DFT results

Formula & Symmetry & Theory & Result \\
\hline
Li3Sn & Fm-3m & DFT-PBE & calculated energy band gap 0.00 eV \\
Ba2YbTaO6 & Fm-3m & DFT-PBE & total magnetic moment per atom 0.10 Bohr magnetons per atom \\
HfTi3 & Pm-3m & DFT-PBE & volume per atom 18.7 Å³/atom \\
CuMn2(HAsO4)2(OH)2 & P21/c & DFT (r2SCAN) & degree of spin polarisation of a current flowing in the best direction 0.0 %; maximum altermagnetic spin splitting 0.00 eV; average altermagnetic spin splitting 0.000 eV; E(lowest non-altermagnetic order) − E(lowest altermagnetic order) -29.7 meV per magnetic atom \\
K2LaS4Cl & I-42d & PBEsol, harmonic & lowest non-acoustic phonon frequency at Γ using the PBEsol functional (negative values denote imaginary modes) 41 cm⁻¹; highest Γ-point phonon frequency without LO-TO splitting (PBEsol) 461 cm⁻¹; lowest cell-doubling zone-boundary phonon frequency from PBEsol (imaginary frequencies given as negative) 30 cm⁻¹; largest imaginary phonon frequency from PBEsol (shown as negative, 0 if none) 0 cm⁻¹; ω_max (PBEsol phonons) 461 cm⁻¹; ⟨ωph⟩ from PBEsol 163 cm⁻¹ \\
Rb2WNCl5 & I4/mmm & r2SCAN+rVV10 & maximum local magnetic moment 0.43 μ_B; magnetization 0.00 T; energy gain of the FM state over the most stable alternative spin configuration -31 meV per magnetic atom \\
LiLaS2 & P3m1 & hybrid DFT (HSE06) & calculated energy band gap 3.78 eV \\
MnAlSb2O6 & P-1 & r2SCAN+rVV10 & calculated energy band gap 0.84 eV \\
ScVRe & Imma & DFT (r2SCAN) & modulus of rigidity (G) 40.2 GPa; elastic modulus (E) 111 GPa \\
Nb3Cr3BP2 & P-62m & DFT (r2SCAN) & total magnetic moment per atom 0.00 Bohr magnetons per atom \\
Na2MoO4 & Fd-3m & DFT (r2SCAN) & modulus of rigidity (G) 33.4 GPa; elastic modulus (E) 85 GPa \\
Hf3Ir2Pt7 & P4/mmm & DFT (r2SCAN) & modulus of rigidity (G) 122.6 GPa; elastic modulus (E) 318 GPa \\